LiScPt in F-43m, No. 216 was studied in GGA-PBE, where its E_f equals -0.67 eV atom⁻¹.

Within r²SCAN, Ni2Po2Br in R-3m, No. 166 is found to have a 300 K resistivity of 8-nm-wide square nanowires calculated with the r²SCAN functional of 31.5 uOhm cm.

Within r²SCAN, Nb2BAs in P63/mmc, No. 194 is found to have a degree of current spin polarization (negative when minority-spin dominated) of 0.0 %.

Within r²SCAN+rVV10, InSnTe2 in R-3m, No. 166 is found to have an E_f of -0.32 eV atom⁻¹.